Calculated properties

* AgAu5 in P4/mmm: r²SCAN states at the Fermi level per eV per atom of its element (Ag 4d) 0.043, states at the Fermi level per eV per atom of its element (Au 5d) 0.083
* MnI2·2H2O in C2/m: HSE06 calculated least direct gap 4.26 eV, calculated band gap with spin-orbit coupling 4.19 eV
* IrTcZr2 in Fm-3m, cubic: r²SCAN reflectance (450 nm) 52 %, reflectance (550 nm) 53 %, reflectance (633 nm) 56 %, reflectance (650 nm) 56 %
* AlNi2Ti in Fm-3m, cubic: r²SCAN electrons per atom (filled shells, Ni 3d) 8.9, band centre from the Fermi level (filled shells, Ni 3d) -2.42 eV, electrons per atom (filled shells, Ti 3d) 2.9, band centre from the Fermi level (filled shells, Ti 3d) -2.61 eV, electrons per atom (filled shells, Al 3p) 2.7, band centre from the Fermi level (filled shells, Al 3p) -3.60 eV
* Ir3NbW2 in P4/mmm, tetragonal: r²SCAN mean Bader basin volume (Nb) 12.8 Å³, mean Bader basin volume (W) 13.0 Å³, mean Bader basin volume (Ir) 17.4 Å³
* Ti5VRh6 in Immm: r²SCAN states at the Fermi level 0.59 per eV per atom
* AgPPd4 in C2/c, monoclinic: r²SCAN resistivity times mean free path along worst axis 22.9 ×10⁻¹⁶ Ω m²
* AgZrTiS4 in Imm2: r²SCAN nearest neighbours (Ti–S) 2.44 Å, nearest neighbours (Ag–S) 2.46 Å, nearest neighbours (Zr–S) 2.52 Å
* orthorhombic YFeO3 in Pnma: r²SCAN+U shifted to the HSE06 gap refractive index at long wavelengths 2.17, electronic permittivity 4.72, refractive index at 589 nm 2.25, birefringence at long wavelengths 0.047, birefringence at 589 nm 0.054, Abbe number 19 [experiment: size of the birefringence = 0.034 (single crystal, n_a - n_b, light along c, wavelengths 1100-1800 nm; later compensator data somewhat smaller, polarization rotation spectrum)]
* AuGa12Y4 in Im-3m, cubic: r²SCAN electrons per atom (filled shells, Y 4d) 2.3, band centre from the Fermi level (filled shells, Y 4d) -2.83 eV, electrons per atom (filled shells, Au 5d) 9.5, band centre from the Fermi level (filled shells, Au 5d) -5.79 eV, electrons per atom (filled shells, Ga 4s) 1.1, band centre from the Fermi level (filled shells, Ga 4s) -6.54 eV
* Ce2NaSe6Tl3 in C2/m, monoclinic: r²SCAN+rVV10 distance to the next valence band 0.40 eV
* FeO7Sr3Ti in I4mm, tetragonal: HSE06 calculated gap of one spin 2.27 eV
* ordered Hf0.5Ti1.5Al in P-3m1, trigonal: r²SCAN reflectance (450 nm) 53 %, reflectance (550 nm) 53 %, reflectance (633 nm) 52 %, reflectance (650 nm) 52 %
* KLiWO4·H2O in Pbca, orthorhombic: r²SCAN mean electron effective mass 9.60 electron masses
* CFe3Ti in Pm-3m, cubic: r²SCAN mean Bader charge (Ti) 1.34 e, mean Bader charge (Fe) 0.04 e, mean Bader charge (C) -1.48 e
* C4H16Br6N2Sn in Pnnm, orthorhombic: r²SCAN+rVV10 electron mass (along c) 0.52 m_e, electron mass (along b) 0.97 m_e, electron mass (along a) 1.8 m_e
* LaNb4O6 in P4/mmm, tetragonal: r²SCAN mean Bader basin volume (La) 19.3 Å³, mean Bader basin volume (Nb) 12.5 Å³, mean Bader basin volume (O) 11.8 Å³
* O12P3SbZr in R3c, rhombohedral: r²SCAN mean electron effective mass 0.52 electron masses
* I6O18PaRb2 in R-3, rhombohedral: r²SCAN formation energy -1.0 eV per atom
* GeIn4Se4 in Pa-3, cubic: r²SCAN+rVV10 shifted to the HSE06 gap direct absorption at 589 nm 4.9 per μm, efficiency of an ideal solar cell 0.5 μm thick by direct absorption 29.8 %
* BrPSrZn in R-3m, rhombohedral: r²SCAN+rVV10 mean Bader charge (Sr) 1.49 e, mean Bader charge (Zn) 0.63 e, mean Bader charge (P) -1.35 e, mean Bader charge (Br) -0.77 e
* GeO6SnTi in P-31c, trigonal: r²SCAN with spin–orbit coupling valence spin splitting 0.00 meV, valence spin splitting coefficient α 0.00 eV Å, conduction spin splitting 0.00 meV, conduction spin splitting coefficient α 0.00 eV Å
* AuI5K6 in C2/m, monoclinic: r²SCAN+rVV10 formation energy -1.4 eV per atom
* HoRbSe4Si in P21/m, monoclinic: r²SCAN+rVV10 mean Bader basin volume (Rb) 28.5 Å³, mean Bader basin volume (Ho) 16.4 Å³, mean Bader basin volume (Si) 7.5 Å³, mean Bader basin volume (Se) 36.0 Å³